Computed values

## Zr3Ag intermetallic [Pm-3n], Cd_Ag, 1/8 substitution
PBEsol results
substitution energy: -0.25 eV

## ordered AgIn0.5Ga0.5SeTe [C2], Br_Se, 1/8 substitution
PET-OMat-S (machine-learned potential) results
substitution energy: 0.01 eV

## ordered In0.375Ga0.625P0.25Sb0.75 [Pmm2], Se_P (next to 2 Ga and 2 In), 1/4 substitution
r2SCAN results
substitution energy: -0.13 eV

## CaScTiPt2 intermetallic [I-4m2], Nb_Sc, 1/5 substitution
AM05 results
remark: doubtful: it includes the strain energy of another functional's geometry
substitution energy: 1.25 eV

## YAgZrS4 [Imma], Cl substituting for S (next to 1 Ag, 2 Y and 1 Zr), 1 in 16
r2SCAN+D3(BJ)-ATM results
substitution energy: -0.29 eV

## VMo intermetallic [Pm-3m], Nb_V, 1/16 substitution
PBEsol results
substitution energy: 0.24 eV

## LiNbO3-type MgTiO3 [R3c], Te substituting for Mg, 1 in 8
r2SCAN results
substitution energy: 8.66 eV

## AuIn2 intermetallic [Fm-3m], Ni_In, 1/16 substitution
r2SCAN results
remark: doubtful
substitution energy: 1.53 eV

## Zr5Ge3 [P63/mcm], Mn substituting for Zr (8-fold site), 1 in 20
HSE06 results
substitution energy: 1.38 eV

## B-V2O5, Re_V, 1/8 substitution
HSE06 results
remark: doubtful: the cell isn't fully relaxed
substitution energy: 2.11 eV

## Ru5Rh2Al7 intermetallic [P2/m], Si_Al (site 3 of 4), 1/14 substitution
r2SCAN+rVV10 results
substitution energy: -0.27 eV

## palladium mercury rhodium oxide PdHgRh2O6 [Cmmm], Cl_O (2-fold site), 1/18 substitution
r2SCAN results
substitution energy: 1.42 eV